DFT results

Q: What does DD-r2SCAN give for substitutional Au on the Al site in α-Al2O3 in R-3c (total spin moment of 2 μB in the 0 charge state and 1 μB in the -1 charge state) (remark: such values missed their lab check)?
A: The vertical emission energy if radiative (electron capture at charge 0) is 3.96 eV, the vertical photoionization energy (electron release from charge -1) is 6.96 eV, the vertical emission energy if radiative (hole capture at charge -1) is 3.19 eV and the vertical photoionization energy (hole release from charge 0) is 6.19 eV.

Q: What does r2SCAN+rVV10 give for Sn(NMe2)4 adsorbed on bare β-Si3N4(0001) (coverage 0.67 per nm², intact) (remark: the surface is metastable, as it has a lower form)?
A: The net Bader charge on the adsorbate is -0.22 e and the vacuum level shift on adsorption is -1.62 eV.